Simulation summary

[HSE06] Mg7NiTa16O48 (Fmmm) (remark: the magnetic order is undecided): net magnetization = 0.0 μ_B/atom
[r2SCAN] Sr5La5CuNi4O20 (P1): B0 = 150 GPa
[r2SCAN] SmCoB (P4/nmm): B0 = 86 GPa
[the study of adsorption in HSE06+D4 (starting from r2SCAN's structures)] rock-salt ZrC (Fm-3m), (100) surface: adsorption energy of hydrogen from HSE06 with the D4 dispersion correction = -0.80 eV, adsorption energy of chlorine from HSE06 with the D4 dispersion correction = -0.56 eV, hydrogen adsorption energy minus chlorine adsorption energy using HSE06 with the D4 dispersion correction = -0.24 eV
[r2SCAN] Cd2Ge2AsP3 (C2), (10-1) surface: surface energy σ = 0.8 J m⁻²
[r2SCAN] Na2TiO3 (C2/c): net magnetization = 0.0 μ_B/atom
[r2SCAN] Na2CdSnS4 (Pmn2_1), (230) surface plane: surface energy σ = 0.3 J m⁻²
[RPA, on RPBE's structures] NbMoB (Cmcm), (010) surface: RPA adsorption energy of CO = -2.95 eV
[RPBE] L12 TiIr3 (Pm-3m), (111) surface plane, slab: large: ΔE_H (RPBE) = -0.625 eV
[r2SCAN+rVV10] K16Si7CSe8S16 (Cm): atomic volume = 28 Å^3/atom
[rev-vdW-DF2] TiS5 (Cmcm): D_calc = 2.86 g/cc, Fermi-level density of states = 0.00 per eV per atom
[r2SCANh] brookite titanium dioxide (Pbca): ΔEf = -3.4 eV/atom [experimental value: formation enthalpy = -941.8 kJ/mol (brookite, 298 K)]